Task: estimate the r2SCAN meta-GGA result for Fe11Si5 [Pm-3m, no. 221].
Answer: nearest neighbours (Fe–Si) 2.37 Å and nearest neighbours (Fe–Fe) 2.41 Å